- α-Al2O3 (R-3c), Ge on Al's site next to Si on Al's site, charge 0, atom: O with 1 Si at 1.82 Å, 2 Al at 1.84 to 1.89 Å and 1 Ge at 2.37 Å, 1.8 Å from the defect: r²SCAN QTAIM atomic charge of O in the ground state -1.63 e, Bader charge difference Δq of O (defective minus pristine crystal) 0.05 e
- α-quartz SiO<sub>2</sub> (P3<sub>2</sub>21, trigonal), defect pair of a Ge-on-Si substitution and the F interstitial, charge -1: r²SCAN Bader atomic charge at a single O site (distance to defect centre: 3.2 Å) -1.63 e, Bader atomic charge at a single Si site (distance to defect centre: 3.4 Å) 3.27 e, Bader atomic charge at a single O site (distance to defect centre: 3.6 Å) -1.63 e, Bader atomic charge at a single O site (distance to defect centre: 3.8 Å) -1.63 e, Bader atomic charge at a single Si site (distance to defect centre: 4.0 Å) 3.25 e
- monoclinic HfO<sub>2</sub> (P2<sub>1</sub>/c, monoclinic), Rh interstitial, charge -1, atom: O with 1 Rh at 2.02 Å and 3 Hf at 2.10 to 2.19 Å, 2.0 Å from the defect: r²SCAN QTAIM atomic charge of O in the ground state -1.21 e, Bader charge difference Δq of O (defective minus pristine crystal) 0.08 e
- a-InGaZnO<sub>4</sub> functionalized with OH at 6.9 groups/nm², O atom (bonded to H and C, and to Ga of the surface; donating an H bond to O) of intact adsorbed iPrOH, coverage 0.86 per nm²: r²SCAN on r²SCAN+rVV10 geometries (remark: one small patch, and a learned potential made the glass; the surface is metastable, as it has a lower form) atoms-in-molecules (AIM) charge on O in the ground state -1.24 e, Bader charge of O with the core hole (hole charge included) -0.96 e, number of electrons gained by the adsorbate on core-hole formation from Bader analysis, which overestimates the charge transfer 0.18
- a-HfO<sub>2</sub> with W(110) top and bottom electrodes, O atom (bonded to 2 Hf at 1.98 to 2.00 Å and 1 W at 2.12 Å; 2.2 Å into the amorphous HfO2 from the electrode's outer plane) in a stack: r²SCAN (remark: one small model of the interface; the stack has a lower, rebuilt form) oxygen net charge from Bader partitioning of the ground-state density -1.33 e, electron gain on the core-hole atom in bands within about 1 eV of the Fermi level -0.02
- hydroxylated monoclinic ZrO2(-111), with 4.5 bridging OH per nm², surface O atom (bonded to 3 Zr, and to C of the adsorbate; 0.9 Å below the adsorbate-free surface's top heavy atom) beside intact adsorbed HCOOH, coverage 0.75 per nm²: r²SCAN on r²SCAN+rVV10 geometries (remark: at best metastable, as a reacted form is lower; a bond of the surface opens) atoms-in-molecules (AIM) charge on O in the ground state -1.28 e, Bader charge of O with the core hole (hole charge included) -0.77 e
- Ru(0001) (clean surface), O atom (bonded to 3 Ru of the surface) of the adsorbed product of the step OMe* → O* + CH3* (earlier: OMe is adsorbed alone), coverage 0.99 per nm²: r²SCAN on r²SCAN+rVV10 geometries (remark: the product may have lower forms) atoms-in-molecules (AIM) charge on O in the ground state -0.86 e, Bader charge of O with the core hole (hole charge included) -0.65 e, number of electrons gained by the adsorbate on core-hole formation from Bader analysis, which overestimates the charge transfer 0.79
- wurtzite AlN (P63mc), O on N's site next to a vacancy of Al, charge -2, atom: O with 3 Al at 1.81 to 1.82 Å, part of the defect: r²SCAN QTAIM atomic charge of O in the ground state -1.69 e